When WO₃ in P6₃cm is calculated with r²SCAN with spin-orbit coupling, the VBM spin splitting (r2SCAN) is 0.000 meV, the Rashba parameter at the VBM (r2SCAN) is 0.00 eV Å, the r²SCAN spin-splitting energy ΔE at the CBM is 193 meV, the αR (CBM, r2SCAN) is 0.83 eV Å and the fraction of the CBM spin texture along a single axis (r2SCAN) is 50 %.
When LaOI in P4/nmm is calculated with r²SCAN with spin-orbit coupling, the VBM spin splitting (r2SCAN) is 0.000 meV, the Rashba parameter at the VBM (r2SCAN) is 0.00 eV Å, the r²SCAN spin-splitting energy ΔE at the CBM is 0.000 meV, the αR (CBM, r2SCAN) is 0.00 eV Å and the valley splitting energy at the top of the valence band with the r2SCAN meta-GGA is 0.000 meV.
When CuKrI in P4/nmm is calculated with r²SCAN with spin-orbit coupling, the VBM spin splitting (r2SCAN) is 0.000 meV, the Rashba parameter at the VBM (r2SCAN) is 0.00 eV Å, the r²SCAN spin-splitting energy ΔE at the CBM is 0.000 meV, the αR (CBM, r2SCAN) is 0.00 eV Å and the valley splitting energy at the top of the valence band with the r2SCAN meta-GGA is 0.000 meV.
When Pb₂HfO₆ in P4₂/mnm is calculated with r²SCAN with spin-orbit coupling, the VBM spin splitting (r2SCAN) is 0.000 meV, the Rashba parameter at the VBM (r2SCAN) is 0.00 eV Å, the r²SCAN spin-splitting energy ΔE at the CBM is 0.000 meV, the αR (CBM, r2SCAN) is 0.00 eV Å and the valley splitting energy at the top of the valence band with the r2SCAN meta-GGA is 0.000 meV.